DFT results

- Al₂AgMgSr (Imm2), (0 1 0) surface plane, 6.8 Å thin film: HSE06 calculated energy gap 0.0 eV
- AlV₃ (P4/mmm), (1 1 0) surface plane, 10.8 Å thin film: LDA density of electronic states g(E) within roughly 0.2 eV on either side of the Fermi level 0.986 states/eV per atom
- AlBiO₃, slab model of the (100) surface, thickness ≈ 8 Å, indices referred to the ordered cell: r2SCAN electron affinity (EA) 3.0 eV
- Pt₆MnTi₅ (Immm): r2SCAN+rVV10 density of electronic states g(E) within roughly 0.4 eV on either side of the Fermi level 0.729 states/eV per atom, degree of spin polarisation around EF 1.16 %, largest local spin magnetic moment μ_spin 4.012 μ_B